First-principles data

| Formula | System | Theory | Wiberg bond index (WBI) for the Nb-O bond to the departing group |
|---|---|---|---|
| INT2 for Nb–O bond cleavage in NbO(OH)2-ONbO(OH)2 (Nb2O5 cluster model) by aqueous HF2⁻ | 3 further explicit waters, etchant at 1 mol/L, a path on which the metal first binds the new group; at this point: with the bond whole and a new group other than water on the metal | ωB97M-V/SMD//B3LYP-D4 | 0.88 |